DFT results

[r2SCAN+rVV10 with HSE06 band edges] Ge2Sb2Te5(0001)/RuGa2(010): VBM of Ge2Sb2Te5 relative to RuGa2 = -0.429 eV, CBM of Ge2Sb2Te5 relative to RuGa2 = -0.686 eV
[r2SCAN+rVV10 with HSE06 band edges] P-4m2 InGaAs2(001) [zincblende (100)] on Fd-3m Si(100): VBM of InGaAs2 relative to Si = -0.313 eV, CBM of InGaAs2 relative to Si = -0.869 eV
[r2SCAN+rVV10 with HSE06 band edges] Al4C3(0001)/BAs(111)A, coincidence cell 2: VBM of Al4C3 relative to BAs = -1.30 eV, CBM of Al4C3 relative to BAs = -0.912 eV
[r2SCAN+rVV10 with HSE06 band edges] I41/a BaWO4(001) on Pnma CaTiO3(010): VBM of BaWO4 relative to CaTiO3 = -0.871 eV, CBM of BaWO4 relative to CaTiO3 = 1.42 eV
[r2SCAN+rVV10 with HSE06 band edges] LiRhO2(0001)/cubic ZrO2(111): VBM of LiRhO2 relative to ZrO2 = 3.43 eV, CBM of LiRhO2 relative to ZrO2 = 1.82 eV
[r2SCAN+rVV10 with HSE06 band edges] LaP(100)/GeS(100): VBM of LaP relative to GeS = 0.117 eV, CBM of LaP relative to GeS = -1.50 eV
[r2SCAN+rVV10 with HSE06 band edges] tetragonal BaTiO3(100)/SrCN2(01-12), coincidence cell 2: VBM of BaTiO3 relative to SrCN2 = -1.03 eV, CBM of BaTiO3 relative to SrCN2 = -2.15 eV
[r2SCAN+rVV10 with HSE06 band edges] MnTe(0001)/Nd2O2Se(0001) (remark: 4f levels left out): VBM of MnTe relative to Nd2O2Se = -0.528 eV, CBM of MnTe relative to Nd2O2Se = -2.45 eV
[r2SCAN+rVV10 with HSE06 band edges] Cu2O(111)/Mg2GeO4(111): VBM of Cu2O relative to Mg2GeO4 = 3.01 eV, CBM of Cu2O relative to Mg2GeO4 = -0.291 eV
[r2SCAN+rVV10 with HSE06 band edges] SrMg2Sb2(0001)/InSb(111)A: VBM of SrMg2Sb2 relative to InSb = 0.000757 eV, CBM of SrMg2Sb2 relative to InSb = 1.21 eV
[r2SCAN+rVV10 with HSE06 band edges] trigonal Si3N4(10-10)/MgAl2O4(110): VBM of Si3N4 relative to MgAl2O4 = 1.91 eV, CBM of Si3N4 relative to MgAl2O4 = 0.780 eV
[r2SCAN+rVV10 with HSE06 band edges] ZnSe(110)/KHoS2(10-14) (remark: 4f levels left out): VBM of ZnSe relative to KHoS2 = 0.470 eV, CBM of ZnSe relative to KHoS2 = -0.368 eV
[r2SCAN+rVV10 with HSE06 band edges] Dy2O3(110)/InP(110) (remark: 4f levels left out): VBM of Dy2O3 relative to InP = -1.91 eV, CBM of Dy2O3 relative to InP = 2.20 eV
[r2SCAN+rVV10 with HSE06 band edges] InSiTe3(0001)/t-ZrO2(101): VBM of InSiTe3 relative to ZrO2 = 2.67 eV, CBM of InSiTe3 relative to ZrO2 = -2.15 eV
[r2SCAN+rVV10 with HSE06 band edges] Fm-3m CaO(100) on Fm-3m Rb2Se(111): VBM of CaO relative to Rb2Se = -0.946 eV, CBM of CaO relative to Rb2Se = 1.73 eV
[r2SCAN+rVV10 with HSE06 band edges] GeF2(101)/BaAl2O4(0001): VBM of GeF2 relative to BaAl2O4 = 1.21 eV, CBM of GeF2 relative to BaAl2O4 = 0.713 eV
[r2SCAN+rVV10 with HSE06 band edges] MgAl2O4(110)/RbBr(110): VBM of MgAl2O4 relative to RbBr = -0.972 eV, CBM of MgAl2O4 relative to RbBr = 0.938 eV
[r2SCAN+rVV10 with HSE06 band edges] Pnma Rb2ZnCl4(001) on Aea2 Si2CN4(100): VBM of Rb2ZnCl4 relative to Si2CN4 = -1.66 eV, CBM of Rb2ZnCl4 relative to Si2CN4 = -1.46 eV
[r2SCAN+rVV10 with HSE06 band edges] Si2N2O(100)/ZnTe(110): VBM of Si2N2O relative to ZnTe = -1.89 eV, CBM of Si2N2O relative to ZnTe = 2.73 eV
[r2SCAN+rVV10 with HSE06 band edges] Ba2PCl(0001)/rhombohedral Al2O3(0001): VBM of Ba2PCl relative to Al2O3 = 4.70 eV, CBM of Ba2PCl relative to Al2O3 = -1.68 eV
[r2SCAN+rVV10 with HSE06 band edges] rhombohedral CuAlO2(01-12)/Si(110): VBM of CuAlO2 relative to Si = -0.952 eV, CBM of CuAlO2 relative to Si = 1.43 eV
[r2SCAN+rVV10 with HSE06 band edges] MgS(100)/AlSb(110): VBM of MgS relative to AlSb = -1.57 eV, CBM of MgS relative to AlSb = 0.706 eV
[r2SCAN+rVV10 with HSE06 band edges] monoclinic ZrO2(11-1)/ZnWO4(111): VBM of ZrO2 relative to ZnWO4 = 0.144 eV, CBM of ZrO2 relative to ZnWO4 = 0.998 eV
[r2SCAN+rVV10 with HSE06 band edges] rhombohedral MoS2(0001)/BeO(0001)A: VBM of MoS2 relative to BeO = 1.75 eV, CBM of MoS2 relative to BeO = -6.44 eV
[r2SCAN+rVV10 with HSE06 band edges] BaWO4(101)/InNbO4(010): VBM of BaWO4 relative to InNbO4 = -0.415 eV, CBM of BaWO4 relative to InNbO4 = 0.932 eV
[r2SCAN+rVV10 with HSE06 band edges] MgF2(100)/LiBr(110), coincidence cell 2: VBM of MgF2 relative to LiBr = -3.69 eV, CBM of MgF2 relative to LiBr = -0.188 eV
[r2SCAN+rVV10 with HSE06 band edges] ZnSe(100)/MgGeP2(001): VBM of ZnSe relative to MgGeP2 = 0.131 eV, CBM of ZnSe relative to MgGeP2 = 0.387 eV
[r2SCAN+rVV10 with HSE06 band edges] MgF2(100)/La2Zr2O7(110): VBM of MgF2 relative to La2Zr2O7 = -3.78 eV, CBM of MgF2 relative to La2Zr2O7 = 0.303 eV
[r2SCAN+rVV10 with HSE06 band edges] B6As(10-11)/ZnCr2O4(110): VBM of B6As relative to ZnCr2O4 = 0.622 eV, CBM of B6As relative to ZnCr2O4 = -0.243 eV
[r2SCAN+rVV10 with HSE06 band edges] AgCoO2(0001)/InGaO3(0001): VBM of AgCoO2 relative to InGaO3 = 2.22 eV, CBM of AgCoO2 relative to InGaO3 = 1.72 eV
[r2SCAN+rVV10 with HSE06 band edges] NdS2(010)/NdSF(001), coincidence cell 2 (remark: 4f levels left out): VBM of NdS2 relative to NdSF = 1.48 eV, CBM of NdS2 relative to NdSF = 0.439 eV
[r2SCAN+rVV10 with HSE06 band edges] Ge2ON2(110)/rhombohedral Al2O3(11-23), coincidence cell 2: VBM of Ge2ON2 relative to Al2O3 = 0.822 eV, CBM of Ge2ON2 relative to Al2O3 = -2.92 eV